First-principles data

According to r2SCAN+SOC, Mo2NbSi2 (P4/mbm) has an electronic DOS in a window of about ±0.2 eV centered on the Fermi energy of 0.663 states/eV per atom. According to BEEF-vdW, Ta2WGe2Si4 (C222) has an electronic DOS in a window of about ±0.2 eV centered on the Fermi energy of 0.230 states/eV per atom. At the LDA level, LiO (P42/mmc) shows an electronic DOS in a window of about ±0.2 eV centered on the Fermi energy of 0.437 states/eV per atom. According to optB88-vdW, Ga2Ge2Lu (I4/mmm) has an electronic DOS in a window of about ±0.2 eV centered on the Fermi energy of 0.406 states/eV per atom. According to r2SCAN+SOC, BaCdIn3 (I-4m2) has an electronic DOS in a window of about ±0.2 eV centered on the Fermi energy of 0.308 states/eV per atom. At the optPBE-vdW level, Si2Ta (Fddd) (strained +4.5% in shear between [100] and [001]) shows an electronic DOS in a window of about ±0.2 eV centered on the Fermi energy of 0.267 states/eV per atom, a total energy per atom referenced to zero strain of 12.59 meV per atom and a shear stress τ of 5.863 GPa. According to LDA, B4TiV (Immm) has an electronic DOS in a window of about ±0.2 eV centered on the Fermi energy of 0.313 states/eV per atom. According to HISS, InZnZr2 (I4/mmm) has an electronic DOS in a window of about ±0.2 eV centered on the Fermi energy of 0.589 states/eV per atom and an average vF of 4.728 10⁵ m/s. At the optB88-vdW level, Co4HfMo (F-43m) shows an electronic DOS in a window of about ±0.2 eV centered on the Fermi energy of 1.694 states/eV per atom. At the PBEsol level, AlTa2 (Cmcm) shows an electronic DOS in a window of about ±0.2 eV centered on the Fermi energy of 0.695 states/eV per atom, a direction-averaged ωp of 4.017 eV and a mean ρ0 × λ over crystal directions of 12.82 10⁻¹⁶ Ω m². At the PBEsol level, Al6Sr2Zn (C2/m) shows an electronic DOS in a window of about ±0.2 eV centered on the Fermi energy of 0.372 states/eV per atom, a Hill shear modulus of 34.90 GPa, a Hill Young's modulus EH of 86.56 GPa, an isotropic Poisson ratio (VRH) of 0.240, an aggregate compressional wave velocity VP of 5.388 km s⁻¹ and an isotropic aggregate VS of 3.152 km s⁻¹. At the LDA level, RuN2 (Pnnm) shows an electronic DOS in a window of about ±0.2 eV centered on the Fermi energy of 0.384 states/eV per atom. According to AM05, WVSi2 (P4mm) has an electronic DOS in a window of about ±0.2 eV centered on the Fermi energy of 0.490 states/eV per atom and an average vF of 3.524 10⁵ m/s. At the vdW-DF3-opt1 level, AgBa2 (I4/mcm) (constrained to the Ca2Ag lattice) shows an electronic DOS in a window of about ±0.2 eV centered on the Fermi energy of 1.171 states/eV per atom. At the PBEsol+D3 level, Al2C (P6_3/mmc) (remark: doubtful) shows an electronic DOS in a window of about ±0.2 eV centered on the Fermi energy of 0.064 states/eV per atom. At the HSE06 level, W2Ru2CN (Pm) shows an electronic DOS in a window of about ±0.2 eV centered on the Fermi energy of 0.277 states/eV per atom. At the optB88-vdW level, Cu4PdYb (F-43m) (remark: doubtful) shows an electronic DOS in a window of about ±0.2 eV centered on the Fermi energy of 0.235 states/eV per atom. At the r2SCAN+SOC level, AuZr (P4/nmm) shows an electronic DOS in a window of about ±0.2 eV centered on the Fermi energy of 0.512 states/eV per atom. At the HSE06 level, Cu5Sn (C2/m) (constrained to the Pt5Sn lattice) shows an electronic DOS in a window of about ±0.2 eV centered on the Fermi energy of 0.232 states/eV per atom. At the SOGGA level, AlP2 (P6/mmm) (remark: doubtful: it relaxed to a cell whose proportions differ from the given one's by over 8%) shows an electronic DOS in a window of about ±0.2 eV centered on the Fermi energy of 0.417 states/eV per atom and an average vF of 12.46 10⁵ m/s. According to optB88-vdW, InLi2 (I4/mmm) has an electronic DOS in a window of about ±0.2 eV centered on the Fermi energy of 0.278 states/eV per atom and an average vF of 9.582 10⁵ m/s. According to PBEsol, NbMoN2 (Pnnm) has an electronic DOS in a window of about ±0.2 eV centered on the Fermi energy of 0.441 states/eV per atom, a Hill shear modulus of 198.6 GPa, a Hill Young's modulus EH of 502.4 GPa, an isotropic Poisson ratio (VRH) of 0.265, an aggregate compressional wave velocity VP of 8.381 km s⁻¹ and an isotropic aggregate VS of 4.740 km s⁻¹. According to WC, AsMgScY2 (P4/mmm) has an electronic DOS in a window of about ±0.2 eV centered on the Fermi energy of 1.207 states/eV per atom. According to MS0, CuIrNi (I4mm) (under an applied pressure of 7.5 GPa) has an electronic DOS in a window of about ±0.2 eV centered on the Fermi energy of 1.114 states/eV per atom and an average vF of 3.164 10⁵ m/s. At the PBEsol level, ordered TiPtAuIn0.5Al0.5 (P-4m2) shows an electronic DOS in a window of about ±0.2 eV centered on the Fermi energy of 0.572 states/eV per atom, a Hill shear modulus of 30.99 GPa, a Hill Young's modulus EH of 87.42 GPa, an elastic stiffness c11 of 229.1 GPa, an elastic stiffness c12 of 103.6 GPa and an elastic stiffness c13 of 154.4 GPa. At the LDA level, GeTa2 (I4/mmm) shows an electronic DOS in a window of about ±0.2 eV centered on the Fermi energy of 0.475 states/eV per atom and an average vF of 5.468 10⁵ m/s. According to HISS, L12 Al3Zr (Pm-3m) (under an applied pressure of 3 GPa) has an electronic DOS in a window of about ±0.2 eV centered on the Fermi energy of 0.433 states/eV per atom and an average vF of 7.590 10⁵ m/s. At the HISS level, InLiRh2 (Fm-3m) shows an electronic DOS in a window of about ±0.2 eV centered on the Fermi energy of 0.411 states/eV per atom and an average vF of 8.779 10⁵ m/s. According to LDA, HfPd5Zn (P4/mmm) (on the lattice of NbPd5Zn) has an electronic DOS in a window of about ±0.2 eV centered on the Fermi energy of 0.543 states/eV per atom. According to HSE06, La2Ni2AsP (P-6m2) has an electronic DOS in a window of about ±0.2 eV centered on the Fermi energy of 0.189 states/eV per atom. According to rMS-RPBEl, GaLa3Zn2 (P4/mmm) (+1.5% biaxial strain parallel to (100), zero out-of-plane strain) has an electronic DOS in a window of about ±0.2 eV centered on the Fermi energy of 1.098 states/eV per atom. According to LDA, AgCd2Fe (P4/mmm) (under biaxial strain of +1% in the (001) plane) has an electronic DOS in a window of about ±0.2 eV centered on the Fermi energy of 0.609 states/eV per atom, an average vF of 4.881 10⁵ m/s, a DOS spin polarization near EF of -43.23 % and a largest single-site spin moment (m_max) of 2.409 μB.